Calculated properties

formula & symmetry & theory & result \\
\hline
ordered BeTe$_{0.5}$S$_{0.5}$ & I-42d & DFT (r2SCAN) & density 4.06 g/cm^3; decomposition energy ΔE$_{d}$ (compound minus competing phases) 72 meV atom⁻¹; E$_{coh}$ per atom 3.98 eV atom⁻¹ \\
HgGa2SiAs4 & I-42m & DFT (r2SCAN) & density 5.93 g/cm^3; decomposition energy ΔE$_{d}$ (compound minus competing phases) 27 meV atom⁻¹; E$_{coh}$ per atom 3.03 eV atom⁻¹ \\
Hf4Al3SiC7 & P3m1 & DFT (r2SCAN) & density 8.52 g/cm^3; E$_{coh}$ per atom 6.92 eV atom⁻¹; density of states at the Fermi energy 0.077 per eV per atom \\
KZnH3 & Pnma & DFT (r2SCAN) & density 2.30 g/cm^3; decomposition energy ΔE$_{d}$ (compound minus competing phases) -2 meV atom⁻¹; E$_{coh}$ per atom 2.10 eV atom⁻¹ \\
Ta$_{2}$CaO$_{6}$ & P-31m & DFT (r2SCAN) & density 6.92 g/cm^3; decomposition energy ΔE$_{d}$ (compound minus competing phases) 45 meV atom⁻¹; E$_{coh}$ per atom 7.11 eV atom⁻¹ \\
Ga$_{8}$CaSr$_{2}$ & Immm & DFT (r2SCAN) & density 5.16 g/cm^3; decomposition energy ΔE$_{d}$ (compound minus competing phases) 5 meV atom⁻¹; E$_{coh}$ per atom 3.12 eV atom⁻¹; density of states at the Fermi energy 0.31 per eV per atom \\
ScCu$_{7}$La$_{6}$O$_{14}$ & R-3 & DFT (r2SCAN) & density 5.33 g/cm^3; decomposition energy ΔE$_{d}$ (compound minus competing phases) 50 meV atom⁻¹; E$_{coh}$ per atom 5.87 eV atom⁻¹ \\
Na2AlNbO5 & Ima2 & DFT (r2SCAN) & density 3.76 g/cm^3; decomposition energy ΔE$_{d}$ (compound minus competing phases) 19 meV atom⁻¹; E$_{coh}$ per atom 5.69 eV atom⁻¹ \\